First-principles data

- Zr3Zn4Si2 (space group P-62m): PET-OMAD-S (machine-learned potential) elastic constant C<sub>44</sub> 100.7 GPa, ν<sub>VRH</sub> 0.326, polycrystalline longitudinal sound velocity 5.187 km/s, aggregate shear-wave velocity V<sub>S</sub> 2.634 km/s, θ<sub>D</sub> from elastic constants 348.0 K